ordered Ge₁.₅SnSi₀.₅N₄ (No. 6)
functional: MACE-MPA-0 (machine-learned potential)
longitudinal sound velocity v_l (polycrystalline): 6.735 km s⁻¹
transverse acoustic velocity v_T in polycrystalline form: 3.266 km s⁻¹
Θ_D (elastic): 456.5 K

CsRb5O6 (Imm2)
functional: PBE+D3(BJ)
longitudinal sound velocity v_l (polycrystalline): 3.153 km s⁻¹
transverse acoustic velocity v_T in polycrystalline form: 1.555 km s⁻¹
Θ_D (elastic): 182.8 K

Mg₃Se₂S (No. 36)
functional: DFT (PBEsol)
longitudinal sound velocity v_l (polycrystalline): 4.962 km s⁻¹
transverse acoustic velocity v_T in polycrystalline form: 2.309 km s⁻¹
Θ_D (elastic): 265.2 K

RhCu₂Ag (No. 10)
functional: DFT (PBEsol)
longitudinal sound velocity v_l (polycrystalline): 4.995 km s⁻¹
transverse acoustic velocity v_T in polycrystalline form: 2.425 km s⁻¹
Θ_D (elastic): 341.5 K

C (No. 227)
functional: DFT-LDA
longitudinal sound velocity v_l (polycrystalline): 18.24 km s⁻¹
transverse acoustic velocity v_T in polycrystalline form: 12.29 km s⁻¹
Θ_D (elastic): 2247 K
measured: longitudinal speed of sound = 18000 m/s (diamond, average value), transverse speed of sound = 12.304 km/s (cubic, 0 K), Debye temperature = 2200 K (diamond, single crystal, calorimetric)

antiperovskite Ca3PbO (Pm-3m)
functional: DFT (PBEsol)
remark: doubtful
longitudinal sound velocity v_l (polycrystalline): 4.752 km s⁻¹
transverse acoustic velocity v_T in polycrystalline form: 2.926 km s⁻¹
Θ_D (elastic): 342.0 K

cubic perovskite CsHgCl₃
functional: RPBE
remark: doubtful
longitudinal sound velocity v_l (polycrystalline): 3.380 km s⁻¹
transverse acoustic velocity v_T in polycrystalline form: 1.693 km s⁻¹
Θ_D (elastic): 178.4 K

ordered Ga₀.₆Al₀.₄P₀.₂Sb₀.₄As₀.₄ (No. 8)
functional: PET-OMat-S (machine-learned potential)
longitudinal sound velocity v_l (polycrystalline): 4.803 km s⁻¹
transverse acoustic velocity v_T in polycrystalline form: 2.802 km s⁻¹
Θ_D (elastic): 314.5 K